Simulation summary

When neutral antisite Si on the Mo sublattice (Si_Mo) in VW2MoSi8 (P4/mmm, No. 123) (48-atom cell) is calculated with OFR2, the D(E) averaged from about 0.4 eV below to about 0.4 eV above EF is 0.262 states/eV per atom.
When a Sc atom occupying a Ca lattice site (Sc_Ca) in BaCaLa2Rh (P2/m, No. 10) (1 in 6) is calculated with r²SCAN+D3(BJ)-ATM, the D(E) averaged from about 0.4 eV below to about 0.4 eV above EF is 1.000 states/eV per atom.